HSE06 hybrid DFT run on substitutional point defect Ru_N in an unsupported h-BN monolayer (remark: such sites, shapes and spins missed their lab check) finished: N_↑ − N_↓ (q = +1) = 2 μ_B, Ru–B bond length to the nearest neighbor (q = +1) = 2.01 Å, Bader charge of Ru for the defect in charge state +1 = -0.15 e, N_↑ − N_↓ (q = 0) = 1 μ_B, Ru–B bond length to the nearest neighbor (q = 0) = 1.98 Å, Bader charge of Ru for the defect in charge state 0 = -0.46 e
GGA-PBEsol run on hydroxylated monoclinic HfO2(-111), with 2.3 terminal OH and 2.3 bridging OH per nm², band of the C-C stretch of CH2 bonded to C and Si (mixed with the rock of CH3 bonded to C; wag of CH2 bonded to C and Si; the higher in wavenumber of 2 such; one mode per cell) at the reacting site after the step O-H* + Si(nPr)Cl3 → O-Si(nPr)Cl2* + HCl, 1.3 nm² cell (remark: such values missed their lab check in r2SCAN+rVV10; the product may have lower forms) finished: harmonic frequency = 1061 cm⁻¹
r2SCAN meta-GGA run on OsAl [Pm3̄m], Mo diffusion by exchange with a vacancy, on the Al sublattice, in a pair with one Al vacancy (remark: in the lowest pair an atom of Os has filled the Al vacancy and left its own site empty) finished: QTAIM charge of Mo in the ground-state configuration = 0.98 e, Mo magnetic moment in the lowest-energy configuration = 0 μ_B, relaxation volume in the lowest-energy state = 1.5 Å³, d_min(Mo-Os) in the lowest-energy configuration = 2.57 Å, d_min(Mo-Al) in the lowest-energy configuration = 2.92 Å
GGA-PBEsol run on single NbOCl₂ sheet adopting the NbOI₂ crystal structure, ε_halogen-bridged = +4%, other axis fixed, relaxed from a polar start (remark: the same calculation in r2SCAN+rVV10 missed its lab check) finished: polar displacement of the metal sublattice along the M–O chain axis = 0.112 Å
detailed balance with unit sticking on rev-vdW-DF2 run on Ni(iPr-dad)2 adsorbed on Al-terminated Ni2Al3(10-11), iPr-dad: 1,4-diisopropyl-1,4-diazabutadiene (remark: this method missed its lab check on binding energies) finished: log10(k_des/s⁻¹) at 200 °C = -7.3, log10(k_des/s⁻¹) at 300 °C = -2.7, log10(k_des/s⁻¹) at 400 °C = 0.6
ωB97X-D3(BJ) run on homogeneous gas-phase protolytic reaction between Si(CH₃)(OCH₃)₃ and CH₃OH producing Si(OCH₃)₄ and CH₄ finished: ΔrS(298 K, 1 bar) = -39.2 J/(mol K), vibrational zero-point term in ΔrH = -0.8 kJ mol⁻¹
rev-vdW-DF2//r²SCAN+rVV10 run on InGaZnO₄ (amorphous, OH coverage 6.9 nm⁻²), reaction OH* + H2S → SH* + H2O (surface group's replacement), periodic cell with a 1.16 nm² cross section (remark: not checked against measurements; a higher saddle may lie on the way; one patch of a glass that a learned potential made; other bonds change too; the saddle covers only a later part of the step; the saddle covers only part of the step) finished: backward barrier, taken as the largest minimum-to-saddle rise = 0.70 eV
RPBE//rev-vdW-DF2 run on the reaction Al(C2H5)3Cl* → Al(C2H5)2Cl* + C2H5* on Al/Cu-terminated η2-CuAl(001) (axes b < c < a) finished: barrier height from the adsorbed reactant to the transition state = 0.58 eV
LAK on r²SCAN geometries run on a-InZnO (In:Zn = 1:3), Zn atom (bonded to 4 O; to 5 O without the defect; 3.85 Å from the defect) at an O vacancy (charge +2; the missing O was bonded to 4 Zn; nearest metals Zn at 1.5 Å, Zn at 1.9 Å, Zn at 2.8 Å, Zn at 2.9 Å and Zn at 3.0 Å) (remark: such values missed their lab check; a learned potential made the glass; includes a lasting rearrangement of the glass) finished: ⁶⁷Zn C_Q = -22.9 MHz
r²SCAN+rVV10 run on β-Si3N4(0001) with 6.0 NH2 and 6.0 NH per nm², band of the rock of CH3 bonded to C (mixed with the rock of CH3 bonded to N; the higher in wavenumber of 2 such; one mode per cell) at the reacting site after the step N-H* + Hf(NEtMe)4 → N-Hf(NEtMe)3* + HNEtMe, 1.5 nm² cell (remark: not checked against measurements; the product may have lower forms) finished: IR band intensity per simulation cell (electric field along the surface normal) = 0.0 km/mol
HSE06 hybrid DFT run on vacant N site near the interface of Si₃N₄ on both polar faces of GaN, interface 1 (Si₃N₄ on Ga-polar GaN(0001)), 3.9 Å into the GaN (remark: one site in one model; this method missed its lab check) finished: +3/+1 trap level above the GaN valence band edge = 0.47 eV, +1/0 trap level above the GaN valence band edge = 2.82 eV, 0/-1 trap level above the GaN valence band edge = 3.10 eV
r²SCAN+rVV10 run on a rearranged form of bare C54-TiSi2(001), after adsorbing 3.8 I per nm², 1.57 nm² cell (remark: a rebuilt layer, which a real surface needn't reach; r2SCAN+rVV10's magnetism here may be an artefact) finished: E_vac − EF = 5.05 eV, modification-induced work function change, ΔΦ = 0.55 eV
ωB97X-D3(BJ) run on the gas-phase abstraction Co(tmeda)Cl2 + NH2 → Co(CH3N(CH3)CH2CHN(CH3)CH3)Cl2 + NH3, tmeda: tetramethylethylenediamine (remark: spin-contaminated) finished: ΔrS(298 K, 1 bar) = 16.2 J/(mol K), vibrational zero-point term in ΔrH = 3.7 kJ mol⁻¹
r²SCAN+rVV10 run on α-In₂Se₃-type monolayer of Ga₂S₂Se (S-Ga-S-Ga-Se from the bottom), polar phase with the 4-coordinated metal on the bottom, coherent switching at fixed cell from the state with the 4-fold metal below and 6-fold above, s: path length over all atoms (remark: not checked against measurements) finished: electric potential of the vacuum above relative to the vacuum below at s = 4.28 Å = 1.71 V
r²SCAN+rVV10 run on t-ZrO₂ (space group P42/nmc) co-doped with 3.12% La and 3.12% Sc on cation sites plus 1.56% compensating V_O per O site, cell and ions relaxed to zero stress, single Zr₃₀LaScO₆₃ SQS cell finished: effective CN of La = 7.7, mean bond length around La = 2.434 Å, effective CN of Zr = 6.7, mean bond length around Zr = 2.154 Å, effective CN of Sc = 6.1, mean bond length around Sc = 2.142 Å
r²SCAN on HSE06 geometries run on 4H-silicon carbide, defect pair of F incorporated on the C sublattice and vanadium incorporated on the Si sublattice, 4H polytype, charge 0, spin 1, on the hexagonal site of Si and the quasi-cubic site of C, about Cs symmetry, nucleus: C with 3 Si at 1.85 to 1.87 Å and 1 V at 2.01 Å, 2.01 Å from the atom with the most spin, mean of 2 alike (remark: in a test radical the isotropic part was over 25% off the all-electron value) finished: carbon-13 contact hyperfine coupling = -12.2 MHz, axial component b of the carbon-13 hyperfine tensor (A∥ = a + 2b) = 0.47 MHz
GGA-PBEsol run on a single Al adatom on Ag(111) under 3% of biaxial tension (remark: the same calculation in r2SCAN+rVV10 missed its lab check on metal adatoms) finished: adsorption energy relative to the free atom (negative = bound) = -2.933 eV
HSE06 on HSE06+D3(BJ) geometries run on non-crystalline HfO₂ on top of a single MoS₂ monolayer, Hf atom (bonded to 5 O at 1.97 to 2.25 Å and 1 F at 2.07 Å; bonded to the added F; 2.2 Å into the amorphous HfO2 from the interface) at an O vacancy with added F (charge +1; 1.0 Å into the amorphous HfO2 from the interface) in a stack (remark: one small model of the interface) finished: q_Hf (IAO, ground state) = 1.62 e
HSE06 hybrid DFT run on macedonite (lead titanate), Nb incorporated on the Pb sublattice finished: nearest-neighbor Nb-O distance (charge state +3) = 2.01 Å, displacement of Nb from the lattice site in charge state +3 = 0.35 Å, nearest-neighbor Nb-O distance (charge state +2) = 2.10 Å, displacement of Nb from the lattice site in charge state +2 = 0.29 Å, nearest-neighbor Nb-O distance (charge state +1) = 2.10 Å, displacement of Nb from the lattice site in charge state +1 = 0.33 Å
r²SCAN+rVV10 on rescaled rev-vdW-DF2 geometries run on H diffusion into the stepped Rh(211) surface, H coverage 15.5 nm⁻² (11 per cell), least strongly bound atom, lowest-energy subsurface site at depth ≤ 2.15 Å → lowest-energy site at depth 2.15–4.3 Å, others stay on the surface (remark: not checked against measurements; the slab may have a lower magnetic state) finished: overall activation barrier Ea (not ZPE-corrected) = 0.44 eV
rev-vdW-DF2 run on gaseous W4Cl16S4, from the crystalline phase in P21/c with Z_prim = 2 finished: lowest normal-mode frequency (harmonic) = 3 cm⁻¹
RPBE + harmonic transition-state theory on rescaled r²SCAN geometries and vibrations run on CoSi₂ (cobalt disilicide) [Fm3̄m], migration of the Ar interstitial, at the energy minimum Ar displaces one Co atom and sits on its lattice site (remark: not checked against measurements; the small cell strains the saddle, raising its energy; one saddle of the network is mostly a move of host atoms, with an assumed prefactor; an unconverged hop may be higher; a lower path may have been missed) finished: base-10 logarithm of the diffusivity D (m²/s) at 100 °C = -42.7, base-10 logarithm of the diffusivity D (m²/s) at 400 °C = -26.6, base-10 logarithm of the diffusivity D (m²/s) at 800 °C = -19.1, diffusion activation energy Q (from the slope of the Arrhenius plot at 400 °C) = 2.69 eV, log10 of the diffusion pre-exponential factor D0 (m²/s) at 400 °C = -6.5
r2SCAN meta-GGA run on rutile GeO2 [P42/mnm], interstitial Fe (remark: this charge state isn't settled) finished: nearest-neighbor Fe-O distance (charge state +4) = 1.80 Å
RPBE//r²SCAN+rVV10 run on reconstructed α-cristobalite SiO₂(101) bearing NH₂, after substitution of 4.9 NH₂/nm² by F, lateral cell area of 1.63 nm² (remark: a rebuilt layer, which a real surface needn't reach; the surface is metastable, as it has a lower form) finished: modification-induced vacuum level shift, measured against the potential deep inside the slab = 2.00 eV
HSE06 hybrid DFT run on V_O near an interface of HfO₂/SiO₂/Si(110), in a-SiO₂, 1.9 Å from the Si(110)/SiO₂ interface (top Si face, interface 1), site bonded to 2 Si (remark: one site in one model; shallow levels aren't counted) finished: single stable charge state over the full range of EF in the Si gap = 0.00 e
binary-encounter-Bethe (BEB) theory on G0W0 levels//ωB97X-D3(BJ) run on gaseous Se(OH), name: hydroxoselenium (remark: this method missed its lab check) finished: maximum total ionisation cross section by electron impact = 6.26 Å²
RPBE run on NbSi₂ (niobium disilicide) [P6₂22], C40 structure, uniaxial tension along [21̄1̄0], all other stress components relaxed (remark: not checked against measurements) finished: ε_eng at peak tensile stress = 17.5 %
r2SCAN meta-GGA run on diamond cubic Si [Fd-3m], Al on Si's site next to Te on Si's site, in its lowest form at each charge finished: lowest eigenvalue of the elastic dipole tensor in charge state 0 (positive for lattice expansion) = 6.2 eV, intermediate eigenvalue of the elastic dipole tensor in charge state 0 (positive for lattice expansion) = 11.6 eV, maximum eigenvalue of the elastic dipole tensor Pij for q = 0 (positive = expansive) = 11.6 eV
HSE06 hybrid DFT run on m-zirconia, Tc incorporated on the Zr sublattice, μ_tot(q = -1) = 2 μB, μ_tot(q = -2) = 1 μB (remark: the spin is unsure; the host also self-traps holes; such energies were too low in their lab check) finished: vertical PL energy, valence band hole captured by the defect at q = -2 = 3.93 eV
HSE06 hybrid DFT run on cubic gallium phosphide, defect pair of Cd incorporated on the Ga sublattice and a P monovacancy, ground-state configuration in each charge state (remark: the spin is unsure; not checked against measurements) finished: P_min (q = -2, EF at VBM), lowest principal value of the elastic dipole tensor Pij (P > 0 for expansion) = -13.1 eV, middle principal elastic dipole moment at charge -2, Fermi level at VBM (sign convention: positive expands the crystal) = -11.3 eV, P1 in the -2 charge state for EF = Ev (elastic dipole principal values ordered P1 ≥ P2 ≥ P3, positive for dilatation of the crystal) = 2.2 eV
ωB97M-V//r²SCAN+rVV10 run on bare tetragonal SrTiO3(001), SrO-ended, etch step CF4(g) → CF3 (on 1 O and 1 Sr) + F (on 4 Sr and 1 Ti), with the surface's Ti-O, Sr-O and Sr-O parted (CF4 breaking its C-F bond), 1.21 nm² cell (remark: not checked against measurements) finished: adsorption energy before reaction (negative if bound) = -0.29 eV, reaction energy referenced to the separated reactants = -3.35 eV
r²SCAN on r²SCAN+rVV10 geometries run on Al₂O₃ (amorphous, 7.2 surface OH per nm²), C atom (bonded to 3 H and C) of intact adsorbed BuPO3H2, coverage 0.45 × 10¹⁴ cm⁻² (remark: one small patch, and a learned potential made the glass; the surface is metastable, as it has a lower form) finished: atoms-in-molecules (AIM) charge on C in the ground state = -0.03 e, Q_Bader of C (final state, incl. core-hole charge) = -1.09 e, Bader electrons gained by the adsorbate upon core-hole creation (overestimates the charge transfer) = 0.08